Compound; Symmetry; Case; Functional; Remark; Result
Au (gold); -; +2.4% uniaxial strain along [110], other dimensions held; GGA-PBEsol; -; "average DOS within approximately ±0.2 eV of the Fermi level 0.287 states/eV per atom; ⟨vF⟩ 13.33 10⁵ m/s"
Cr; Im-3m; -; OFR2; -; "average DOS within approximately ±0.2 eV of the Fermi level 0.653 states/eV per atom; ⟨vF⟩ 5.452 10⁵ m/s"
In2La4O; #139; -; mBEEF; -; average DOS within approximately ±0.2 eV of the Fermi level 0.599 states/eV per atom
NiTiSi3; #65; -; HSE; -; average DOS within approximately ±0.2 eV of the Fermi level 0.195 states/eV per atom
MgY2Ag; P4/mmm; -; AM05; -; "average DOS within approximately ±0.2 eV of the Fermi level 1.115 states/eV per atom; ⟨vF⟩ 2.384 10⁵ m/s"
LiAg9; #47; on the lattice of Ag9Cu; HSE; doubtful: the k-mesh, or the interpolation on it, may be too coarse; average DOS within approximately ±0.2 eV of the Fermi level 0.229 states/eV per atom
RhCu5; P2/m; -; GGA-PBEsol; -; "average DOS within approximately ±0.2 eV of the Fermi level 0.593 states/eV per atom; G_VRH 63.84 GPa; E_VRH 171.9 GPa; maximum local spin moment 0.080 μB; νH 0.346; polycrystalline longitudinal elastic wave velocity vl 5.241 km s⁻¹"
CuPd6Fe; #123; -; LDA; -; "average DOS within approximately ±0.2 eV of the Fermi level 1.012 states/eV per atom; near-EF spin polarization -19.27 %; G_VRH 75.05 GPa; E_VRH 202.1 GPa; C11 280.9 GPa; C12 186.5 GPa"
AgFr2Cl6; #225; at 3 GPa; HSE; -; average DOS within approximately ±0.2 eV of the Fermi level 0.305 states/eV per atom
Ba6MgPbO2; Fm-3m; +2% biaxial strain in the (001) plane, other dimensions held; AM05; -; average DOS within approximately ±0.2 eV of the Fermi level 0.989 states/eV per atom
V4WC5; #156; -; r²SCAN; -; average DOS within approximately ±0.2 eV of the Fermi level 0.560 states/eV per atom
Zr2Ti2C3; C2/m; +3% shear strain between [001] and [010]; GGA-PBEsol; -; "average DOS within approximately ±0.2 eV of the Fermi level 0.433 states/eV per atom; E_strain 5.597 meV atom⁻¹; shear stress 4.560 GPa"
Ni3VTi2; #166; +2% uniaxial strain along [1-100]; LDA; -; average DOS within approximately ±0.2 eV of the Fermi level 1.399 states/eV per atom
IrRuMo4WTa; #25; -; GGA-PBEsol; -; average DOS within approximately ±0.2 eV of the Fermi level 1.089 states/eV per atom
Ca2RuIrO6; C2/m; -; vdW-DF-cx; -; "average DOS within approximately ±0.2 eV of the Fermi level 0.675 states/eV per atom; near-EF spin polarization -1.52 %; maximum local spin moment 0.184 μB"
Fe8V; #139; -; r²SCAN; doubtful; "average DOS within approximately ±0.2 eV of the Fermi level 0.474 states/eV per atom; near-EF spin polarization -24.88 %; maximum local spin moment 2.479 μB"
Pd3CuSr2P4; #115; +3% biaxial strain in the (001) plane; vdW-DF-C09; doubtful; average DOS within approximately ±0.2 eV of the Fermi level 0.414 states/eV per atom
Zn5Ag; #65; -2.25% uniaxial strain along [010]; GGA-PBEsol; -; "average DOS within approximately ±0.2 eV of the Fermi level 0.305 states/eV per atom; E_strain 1.981 meV atom⁻¹; σ_uniaxial (tensile > 0) -1.415 GPa"
Cu2Ni3Sn2; C2/m; at 9 GPa; GGA-PBEsol; -; average DOS within approximately ±0.2 eV of the Fermi level 0.576 states/eV per atom
Ti4PbZnN2; #187; +1.6% biaxial strain in the (0001) plane; r²SCAN+SOC; -; "average DOS within approximately ±0.2 eV of the Fermi level 0.574 states/eV per atom; E_strain 5.433 meV atom⁻¹; average in-plane stress (tensile positive) 4.060 GPa"
L12 titanium trialuminide; #221; -3% uniaxial strain along [110]; revTPSS; -; "average DOS within approximately ±0.2 eV of the Fermi level 0.574 states/eV per atom; ⟨vF⟩ 5.142 10⁵ m/s; E_strain 10.39 meV atom⁻¹; σ_uniaxial (tensile > 0) -7.057 GPa"
Cu3Co2Zr3; #189; -2.25% uniaxial strain along [0001]; LDA; -; average DOS within approximately ±0.2 eV of the Fermi level 0.850 states/eV per atom
Nb3Sb2; #166; -; r²SCAN; -; average DOS within approximately ±0.2 eV of the Fermi level 0.645 states/eV per atom
GaAu6Pd; #139; -; vdW-DF-C09; -; average DOS within approximately ±0.2 eV of the Fermi level 0.311 states/eV per atom
Zr4C3P; #166; -; r²SCAN+SOC; -; average DOS within approximately ±0.2 eV of the Fermi level 0.151 states/eV per atom
Ir8Zr; #139; -; LDA; -; average DOS within approximately ±0.2 eV of the Fermi level 1.119 states/eV per atom
BaTiSe3; P63/mmc; -; rMS-RPBEl; doubtful; average DOS within approximately ±0.2 eV of the Fermi level 0.288 states/eV per atom
Mo (molybdenum); -; -1.5% biaxial strain in the (111) plane; r²SCAN-L; -; "average DOS within approximately ±0.2 eV of the Fermi level 0.614 states/eV per atom; ⟨vF⟩ 7.936 10⁵ m/s; E_strain 9.920 meV atom⁻¹; average in-plane stress (tensile positive) -6.334 GPa"
Cu3Li; #221; -; r²SCAN+SOC; doubtful: the k-mesh, or the interpolation on it, may be too coarse; "average DOS within approximately ±0.2 eV of the Fermi level 0.331 states/eV per atom; ⟨vF⟩ 7.747 10⁵ m/s"
tetragonal dimolybdenum boride; -; +1% uniaxial strain along [001], other dimensions held; GGA-PBEsol; -; "average DOS within approximately ±0.2 eV of the Fermi level 0.689 states/eV per atom; E_strain 1.769 meV atom⁻¹; σ_uniaxial (tensile > 0) 4.774 GPa"
InAg7; #47; -; LAK; -; average DOS within approximately ±0.2 eV of the Fermi level 0.258 states/eV per atom
Al2CdB6; #191; -; HSE; -; average DOS within approximately ±0.2 eV of the Fermi level 0.080 states/eV per atom